DFT results

At the r²SCAN+rVV10 level, C$_{6}$H$_{3}$O$_{3}$NI$_{2}$ (P$\bar{1}$) shows a convex hull distance ΔE$_{hull}$ of 482 meV atom⁻¹, an E$_{coh}$ per atom of 4.72 eV/atom, a density ρ of 3.08 g/cc and a heat of formation with spin-orbit effects included of -0.085 eV/atom.